First-principles data

Within DFT (PBEsol), CuKMgSe2 (P2/c) (remark: doubtful) is found to have a hole mass (harmonic mean over directions) of 1.157 m_e. Within r2SCAN meta-GGA, Pd3CuAg2 (P-3m1) is found to have a density of states within about 0.4 eV of the Fermi level of 0.822 states/eV per atom, a highest zone-centre vibration of the computed cell of 200.8 cm⁻¹ and an energy of mixing from PdCu and PdAg in the Pm-3m structure of 42.68 meV/atom. Ba2O4Ta (I4/mmm) (pressurized to 2 GPa) was studied in r2SCAN meta-GGA (remark: without LO-TO splitting), where its highest zone-center phonon equals 561 cm⁻¹. Within rev-vdW-DF2, Cd3Zn2Se3STe (Cm) (+2% uniaxial strain along [010]) is found to have an energy relative to the unstrained cell of 1.579 meV/atom and a uniaxial stress, positive in tension of 0.927 GPa.